DFT results

HSE06 ΔSCF on r²SCAN+rVV10 geometries gives a surface Hf atom (bonded to 6 O, and to N of the adsorbate; 1.1 Å below the adsorbate-free surface's top heavy atom) beside reacted SiMe3(NHSiMe3) (split into C3H10NSi (on Hf) and C3H9Si (on O)) on bare monoclinic HfO2(001) (coverage 0.95 per nm²) (remark: its lab check passed, but had no case like this; the surface is metastable, as it has a lower form; its calibration, in a metal, may not carry over; other products may be lower; less sure for a transition metal in a compound) an E_B(Hf 4f7/2) (adsorbate-free surface E_vac = 0, calibrated to one experimental line) of 21.90 eV.